Calculations on the reaction O-H* + BCl3 + NMe3 → O-BCl2* + NMe3·HCl (first ligand exchange) on α-cristobalite SiO2(101) with 4.9 single silanols per nm² (1.63 nm² cell) with rev-vdW-DF2//r²SCAN+rVV10 (remark: r2SCAN+rVV10 missed its lab check on barriers; a higher saddle may lie on the way; other bonds change too) yield a forward barrier from the adsorbed state of 0.80 eV, a barrier height measured from the separated reactants of -1.20 eV, an Eb,rev from an intermediate state of 1.49 eV and an overall energy barrier including desorption (largest rise from any state to a subsequent one) of 1.40 eV.
Calculations on a surface Hf atom (bonded to 6 O, and to F of the adsorbate; 1.0 Å below the adsorbate-free surface's top heavy atom; one of 2 alike) beside intact adsorbed MoF6 on bare monoclinic HfO2(001) (coverage 0.95 per nm²) with HSE06 ΔSCF on r²SCAN+rVV10 geometries (remark: its lab check passed, but had no case like this; the surface is metastable, as it has a lower form; partly dissociated, with a bond stretched by over 18%; at best metastable, as a reacted form is lower; a bond of the surface opens; less sure for a transition metal in a compound) yield a ΔBE(Hf 4f7/2) vs. the substrate peak of 0.01 eV.
Calculations on the reaction Ru(Me-amd)2(CO)2* → Ru(Me-amd)2(CO)* + CO* on Ru(0001) precovered with 5.0 CH3 per nm² (1.59 nm² cell, Me-amd: N,N'-dimethylacetamidinate) with r²SCAN+rVV10//rev-vdW-DF2 (remark: the same calculation in rev-vdW-DF2 missed its lab check on clean surfaces' barriers; any barrier to entering the layer is left out) yield a TS energy vs. gas-phase reactant of -1.98 eV.
Calculations on a Gd substitutional on Mg (Gd_Mg) in MgAl2O4 spinel (dopant-favourable growth limit, (Δμ_Gd, Δμ_Mg) = (-1.64, -0.8) eV with respect to the elements) with r²SCAN with HSE06 band edges + a polaron self-interaction correction (remark: the guest's 4f shell is frozen; not checked against measurements) yield an E_form at the VBM (q = 0) of 4.03 eV.